* aqueous cleavage of the B-O bond of B(OH)2-OH by H2O2 (keeping its O-O bond), 3 further explicit waters, etchant at 1 mol/L, associative path: DLPNO-CCSD(T)/CBS//B3LYP-D4 plus ωB97M-V/SMD solvation (remark: this method missed its lab check) free energy of the pre-reaction complex with respect to the isolated reactants at 25 °C 27.9 kJ mol⁻¹, Gibbs free energy of the first intermediate (adduct) relative to the separated reactants at 25 °C 69.4 kJ mol⁻¹, G_rel of intermediate 2 (adduct, 25 °C, reference: reactants at infinite separation) 50.5 kJ mol⁻¹, free energy at 25 °C of the third activated complex (cleavage of the B-O bond) with the separated reactants taken as zero 56.9 kJ mol⁻¹, Gibbs free energy of the product complex relative to the separated reactants at 25 °C 31.0 kJ mol⁻¹
* aqueous-phase attack of the HF2⁻ ion that cleaves the Si–N bond of SiF3-N(SiH3)2 (a cluster representing silicon nitride), 3 further explicit waters, etchant at 1 mol/L, associative path: PBE0-D3(BJ)/SMD//B3LYP-D4 (remark: this method missed its lab check) free energy of the pre-reaction complex with respect to the isolated reactants at 25 °C 35.6 kJ mol⁻¹, Gibbs free energy of the first intermediate (adduct) relative to the separated reactants at 25 °C -15.6 kJ mol⁻¹, ΔG(separated reactants → TS2) for Si–F bond formation with transfer of H at 25 °C 17.0 kJ mol⁻¹, G_rel of intermediate 2 (adduct, 25 °C, reference: reactants at infinite separation) 1.5 kJ mol⁻¹, Gibbs free energy of TS3 (2 H transfers) relative to the separated reactants at 25 °C 5.1 kJ mol⁻¹, G_rel of the 3rd intermediate (adduct, T = 25 °C, zero at isolated reactants) -51.7 kJ mol⁻¹
* Si–Si oxidation in Si(OH)F2–SiH3 (Si cluster model) by CH3COOOH(aq), 3 further explicit waters, etchant at 1 mol/L, multistep oxidation: r2SCAN-D4/SMD//B3LYP-D4 (remark: this method missed its lab check) free energy of the pre-reaction complex with respect to the isolated reactants at 25 °C 12.1 kJ mol⁻¹, first transition-state free energy with respect to infinitely separated reactants (silicon–oxygen bond formation and hydrogen transfer, 25 °C) 33.8 kJ mol⁻¹, Gibbs free energy of the intermediate (adduct) relative to the separated reactants at 25 °C 22.1 kJ mol⁻¹, Gibbs free energy of TS2 (Si–O bond formation, Si–Si and O–O bond cleavage) relative to the separated reactants at 25 °C 7.4 kJ mol⁻¹, Gibbs free energy of the product complex relative to the separated reactants at 25 °C -520.9 kJ mol⁻¹
* bond-breaking attack by aqueous HF, with H3O⁺ present, on the Zr–O bond of the Zr-silicate model cluster Zr(OH)3–OSi(OH)3, 3 further explicit waters, etchant at 1 mol/L, its parts already together, a path on which the metal first binds the new group: LC-ωPBE-D3(BJ)/SMD//B3LYP-D4 (remark: this method missed its lab check; includes the metal's uptake of water; the metal may hold too few waters; forms with a further bridge, which can be much lower, were left out) free energy of the pre-reaction complex with respect to the isolated reactants at 25 °C -76.1 kJ mol⁻¹, ΔG‡(TS1) vs. separated reactants (Zr–F formation, 25 °C) -40.0 kJ mol⁻¹, relative free energy ΔG of IM1 at 25 °C (bond still intact, new ligand other than water at the metal centre, separated reactants taken as zero) -115.0 kJ mol⁻¹, G_rel of the 2nd TS (2 H transfers, T = 25 °C, zero at isolated reactants) -72.7 kJ mol⁻¹, second-intermediate free energy referenced to the free reactants (bond not yet broken, entering group other than water bonded to the metal, 25 °C) -79.9 kJ mol⁻¹, free energy at 25 °C of the third activated complex (cleavage of the Zr-O bond) with the separated reactants taken as zero -52.1 kJ mol⁻¹
* cleavage of the Ge–H bond in the SiGe cluster model GeH(SiH3)(OH)-H by aqueous F⁻, 3 further explicit waters, etchant at 1 mol/L, associative path: LC-ωPBE-D3(BJ)/SMD//B3LYP-D4 (remark: this method missed its lab check) free energy of the pre-reaction complex with respect to the isolated reactants at 25 °C 29.0 kJ mol⁻¹, Gibbs free energy of the first intermediate (adduct) relative to the separated reactants at 25 °C 50.3 kJ mol⁻¹, G(INT2) − G(separated reactants) at 25 °C (bond broken, new group on the center) 150.3 kJ mol⁻¹, ΔG‡ for H transfer via TS3 measured from the separated reactants at 25 °C 151.0 kJ mol⁻¹, Gibbs free energy of the product complex relative to the separated reactants at 25 °C 37.1 kJ mol⁻¹
* the aqueous cleavage of the B-N bond of B(OH)2-NHSiH3 (a cluster model of SiBN) by water, 3 further explicit waters, in pure water, associative path: LC-ωPBE-D3(BJ)/SMD//B3LYP-D4 (remark: this method missed its lab check) free energy of the pre-reaction complex with respect to the isolated reactants at 25 °C 16.8 kJ mol⁻¹, Gibbs free energy of the first intermediate (adduct) relative to the separated reactants at 25 °C 64.0 kJ mol⁻¹, G_rel of the 2nd TS (3 H transfers, T = 25 °C, zero at isolated reactants) 76.7 kJ mol⁻¹, G_rel of intermediate 2 (adduct, 25 °C, reference: reactants at infinite separation) 17.4 kJ mol⁻¹, free energy at 25 °C of the third activated complex (cleavage of the B-N bond) with the separated reactants taken as zero 31.3 kJ mol⁻¹, Gibbs free energy of the product complex relative to the separated reactants at 25 °C -2.4 kJ mol⁻¹
* the aqueous cleavage of the Si-N bond of Si(OH)3-NHSi(OH)3 (a cluster model of silicon nitride) by HF2⁻, 3 further explicit waters, etchant at 1 mol/L, associative path: PBE0-D3(BJ)/SMD//B3LYP-D4 (remark: this method missed its lab check) free energy of the pre-reaction complex with respect to the isolated reactants at 25 °C -2.8 kJ mol⁻¹, ΔG‡(TS1) vs. separated reactants (Si–F formation, 25 °C) 45.2 kJ mol⁻¹, Gibbs free energy of the intermediate (adduct) relative to the separated reactants at 25 °C -12.0 kJ mol⁻¹, ΔG of TS2 vs. separated reactants (Si–N cleavage, 25 °C) -0.3 kJ mol⁻¹, Gibbs free energy of the product complex relative to the separated reactants at 25 °C -43.2 kJ mol⁻¹
* oxidative attack of HO2⁻ on the Si–Si bond of the Si(SiH3)2(OH)–SiH3 cluster model of Si in water, 3 further explicit waters, etchant at 1 mol/L, multistep oxidation: DLPNO-CCSD(T)/CBS//B3LYP-D4 plus ωB97M-V/SMD solvation (remark: this method missed its lab check) free energy of the pre-reaction complex with respect to the isolated reactants at 25 °C -15.7 kJ mol⁻¹, ΔG‡(TS1) vs. separated reactants (Si–O formation, 25 °C) 21.6 kJ mol⁻¹, Gibbs free energy of the intermediate (adduct) relative to the separated reactants at 25 °C 6.5 kJ mol⁻¹, free energy of the second transition state (Si–O bond forming, Si–Si and O–O bonds breaking, hydrogen transfer) with respect to the isolated reactants at 25 °C 11.3 kJ mol⁻¹, Gibbs free energy of the product complex relative to the separated reactants at 25 °C -540.6 kJ mol⁻¹
* the aqueous oxidation of the Si-Si bond of SiF-Si across the dimer of a nine-atom cage cut from Si(100) and capped with H (a cluster model of silicon) by peracetic acid, 3 further explicit waters, etchant at 1 mol/L, multistep oxidation: r2SCAN-D4/SMD//B3LYP-D4 (remark: this method missed its lab check) free energy of the pre-reaction complex with respect to the isolated reactants at 25 °C 22.3 kJ mol⁻¹, first transition-state free energy with respect to infinitely separated reactants (silicon–oxygen bond formation and hydrogen transfer, 25 °C) 55.0 kJ mol⁻¹, Gibbs free energy of the intermediate (adduct) relative to the separated reactants at 25 °C 57.7 kJ mol⁻¹, Gibbs free energy of TS2 (Si–O bond formation, Si–Si and O–O bond cleavage, 2 H transfers) relative to the separated reactants at 25 °C 41.5 kJ mol⁻¹, Gibbs free energy of the product complex relative to the separated reactants at 25 °C -476.2 kJ mol⁻¹
* neutral hydrolysis of the B–O bond of the borosilicate glass model cluster B(OH)F–OSi(OH)3 in water, 3 further explicit waters, in pure water, associative path: LC-ωPBE-D3(BJ)/SMD//B3LYP-D4 (remark: this method missed its lab check) free energy of the pre-reaction complex with respect to the isolated reactants at 25 °C 9.0 kJ mol⁻¹, ΔG‡(TS1) vs. separated reactants (B–O formation, 25 °C) 25.5 kJ mol⁻¹, Gibbs free energy of the first intermediate (adduct) relative to the separated reactants at 25 °C -0.3 kJ mol⁻¹, G_rel of intermediate 2 (adduct, 25 °C, reference: reactants at infinite separation) 6.8 kJ mol⁻¹, G_rel of the 3rd intermediate (adduct, T = 25 °C, zero at isolated reactants) 18.4 kJ mol⁻¹, ΔG(isolated reactants → B–O cleavage TS4) at 25 °C 33.1 kJ mol⁻¹
* the aqueous cleavage of the In-O bond of InF2(H2O)-OIn(OH)2(H2O) (a cluster model of In2O3) by HF2⁻, 3 further explicit waters, etchant at 1 mol/L, a path on which the metal first binds the new group: r2SCAN-D4/SMD//B3LYP-D4 (remark: this method missed its lab check; includes the metal's uptake of water; the metal may hold too few waters; forms with a further bridge, which can be much lower, were left out) free energy of the pre-reaction complex with respect to the isolated reactants at 25 °C -75.1 kJ mol⁻¹, ΔG‡(TS1) vs. separated reactants (In–F formation, 25 °C) -62.5 kJ mol⁻¹, relative free energy ΔG of IM1 at 25 °C (bond still intact, new ligand other than water at the metal centre, separated reactants taken as zero) -111.4 kJ mol⁻¹, ΔG_TS2 relative to the free reactants (In-F bond forming, T = 25 °C) -69.9 kJ mol⁻¹, second-intermediate free energy referenced to the free reactants (bond not yet broken, entering group other than water bonded to the metal, 25 °C) -113.5 kJ mol⁻¹, free energy at 25 °C of the third activated complex (cleavage of the In-O bond) with the separated reactants taken as zero -68.1 kJ mol⁻¹
* the aqueous cleavage of the Ge-O bond of Ge(OH)3-OSiH3 (a cluster model of SiGe's oxide) by water, 3 further explicit waters, in pure water, associative path: DLPNO-CCSD(T)/CBS//B3LYP-D4 plus ωB97M-V/SMD solvation (remark: this method missed its lab check) free energy of the pre-reaction complex with respect to the isolated reactants at 25 °C 16.9 kJ mol⁻¹, ΔG‡(TS1) vs. separated reactants (Ge–O formation, 25 °C) 33.1 kJ mol⁻¹, Gibbs free energy of the first intermediate (adduct) relative to the separated reactants at 25 °C 40.2 kJ mol⁻¹, G_rel of intermediate 2 (adduct, 25 °C, reference: reactants at infinite separation) 72.1 kJ mol⁻¹, G_rel of the 3rd intermediate (adduct, T = 25 °C, zero at isolated reactants) 58.0 kJ mol⁻¹, Gibbs free energy of the product complex relative to the separated reactants at 25 °C 26.6 kJ mol⁻¹